{"compound": "strontium aluminum niobate", "space_group": "Fm-3m", "system": "uniaxially strained by +3.6% along [111], zero transverse strain", "method": "PET-OMAD-S (machine-learned potential)", "strain energy [meV atom⁻¹]": 14.33, "tension-positive uniaxial stress [GPa]": 10.55}
{"compound": "Pt2CuAl", "space_group": "P2/m", "system": "-1% [001] uniaxial strain", "method": "MACE-MPA-0 (machine-learned potential)", "strain energy [meV atom⁻¹]": 0.647, "tension-positive uniaxial stress [GPa]": -1.407}
{"compound": "AgRu2Al3In", "space_group": "Amm2", "system": "(001) plane strained biaxially by +1.2%", "method": "PET-OMat-S (machine-learned potential)", "strain energy [meV atom⁻¹]": 2.366, "⟨σ_∥⟩ (tension positive) [GPa]": 1.976}
{"compound": "TaNb2Ni2Al7", "space_group": "Cm", "system": "-3% [010] uniaxial strain", "method": "PET-OMat-S (machine-learned potential)", "strain energy [meV atom⁻¹]": 12.30, "tension-positive uniaxial stress [GPa]": -8.959}
{"compound": "SeO2", "space_group": "P42/mbc", "system": "-3.6% uniaxial strain along [100], other dimensions held", "method": "PET-OMat-S+D3(BJ) (machine-learned potential)", "strain energy [meV atom⁻¹]": 1.926, "tension-positive uniaxial stress [GPa]": -1.219}
{"compound": "Pb4HgTe5", "space_group": "I4/mmm", "system": "(001) biaxial strain, ε_∥ = +2%, ε_⊥ = 0", "method": "PET-MAD-S 1.6 (machine-learned potential)", "strain energy [meV atom⁻¹]": 8.491, "⟨σ_∥⟩ (tension positive) [GPa]": 1.890}
{"compound": "6H-zinc sulfide", "system": "uniaxially strained by +3% along [11-20], zero transverse strain", "method": "SevenNet-l3i5 (machine-learned potential)", "strain energy [meV atom⁻¹]": 6.080, "tension-positive uniaxial stress [GPa]": 3.136}
{"compound": "CoPt2Ni9", "space_group": "P4/mmm", "system": "+1.6% [100] uniaxial strain", "method": "EAM (force field)", "strain energy [meV atom⁻¹]": 1.077, "tension-positive uniaxial stress [GPa]": 1.951}
{"compound": "BaCaAl4O8", "space_group": "Pm", "system": "-2.25% biaxial strain in the (100) plane, other dimensions held", "method": "rigid-ion Morse (force field)", "strain energy [meV atom⁻¹]": 12.22, "⟨σ_∥⟩ (tension positive) [GPa]": -8.382}
{"compound": "Al8PAs5Sb2", "space_group": "R3m", "system": "(11-20) plane strained biaxially by +0.5%", "method": "PET-OMat-S (machine-learned potential)", "strain energy [meV atom⁻¹]": 0.489, "⟨σ_∥⟩ (tension positive) [GPa]": 0.649}
{"compound": "WTiO4", "space_group": "I41md", "system": "(001) plane strained biaxially by +0.8%", "method": "DFT-PBEsol", "strain energy [meV atom⁻¹]": 1.613, "⟨σ_∥⟩ (tension positive) [GPa]": 3.056}
{"compound": "Cd6S2SeTe3", "space_group": "Cm", "system": "+2% biaxial strain in the (001) plane", "method": "PET-OMAD-S+D3(BJ) (machine-learned potential)", "strain energy [meV atom⁻¹]": 3.765, "⟨σ_∥⟩ (tension positive) [GPa]": 1.038}
{"compound": "Ga2Al6N6AsP", "space_group": "Cm", "system": "+1% [100] uniaxial strain", "method": "DFT-PBEsol", "strain energy [meV atom⁻¹]": 0.972, "tension-positive uniaxial stress [GPa]": 2.486}
{"compound": "SrRuO3", "space_group": "Pnma", "system": "+3.38% shear strain between [010] and [100]", "method": "MACE-MPA-0 (machine-learned potential)", "strain energy [meV atom⁻¹]": 2.702, "tangential stress [GPa]": 2.032}
{"compound": "W5Mo4", "space_group": "I4/mmm", "system": "+4.5% [110] uniaxial strain", "method": "PET-OMAD-S (machine-learned potential)", "strain energy [meV atom⁻¹]": 26.15, "tension-positive uniaxial stress [GPa]": 12.07}
{"compound": "SnHg3S4", "space_group": "P-43m", "system": "(001) plane strained biaxially by +2%", "method": "r2SCAN+SOC", "strain energy [meV atom⁻¹]": 2.027, "⟨σ_∥⟩ (tension positive) [GPa]": 0.585}